DFT results

r2SCAN-D4//ωB97X-D3(BJ) gives Pt(CO)⁻ formation by electron attachment to gas-phase PtBr(CO) with loss of a neutral bromine atom (remark: not checked against measurements) a thermodynamic threshold (T = 0 K) of 1.41 eV.

B2GP-PLYP-D3(BJ)//ωB97X-D3(BJ) gives the gas-phase dissociative ionization e⁻ + Ru(allyl)I(CO) → Ru(allyl)(CO) + I⁺ + 2 e⁻ (remark: not checked against measurements; includes a large, rough spin-orbit shift) a thermodynamic threshold (T = 0 K) of 13.40 eV.

B2GP-PLYP-D3(BJ)//ωB97X-D3(BJ) gives the gas-phase dissociative ionization e⁻ + Si(nBu)Cl2 → SiCl2⁺ + nBu + 2 e⁻ (remark: not checked against measurements) a thermodynamic threshold (T = 0 K) of 11.45 eV.

B2GP-PLYP-D3(BJ)//ωB97X-D3(BJ) gives the gas-phase dissociative electron attachment e⁻ + SnEtCl2 → SnEtCl + Cl⁻ (remark: not checked against measurements) a thermodynamic threshold (T = 0 K) of -0.95 eV.

B2GP-PLYP-D3(BJ)//ωB97X-D3(BJ) predicts that the gas-phase dissociative electron attachment e⁻ + GeOI2 → GeOI + I⁻ (remark: not checked against measurements) has a thermodynamic threshold (T = 0 K) of -0.66 eV.

ωB97M-V//ωB97X-D3(BJ) predicts that the gas-phase dissociative ionization e⁻ + Et2S → CH3CHSCH2CH3⁺ + H + 2 e⁻ (parent molecule: diethyl sulfide) (remark: not checked against measurements) has a thermodynamic threshold (T = 0 K) of 10.18 eV.

PBE0-D3(BJ)//ωB97X-D3(BJ) predicts that the gas-phase ion-pair formation e⁻ + SiMe3(OCH2CF3) → SiMe3⁺ + OCH2CF3⁻ + e⁻ (remark: not checked against measurements) has a thermodynamic threshold (T = 0 K) of 8.75 eV.

r2SCAN-D4//ωB97X-D3(BJ) predicts that the gas-phase dissociative ionization e⁻ + AsO2Cl → AsO2 + Cl⁺ + 2 e⁻ (remark: not checked against measurements) has a thermodynamic threshold (T = 0 K) of 15.60 eV.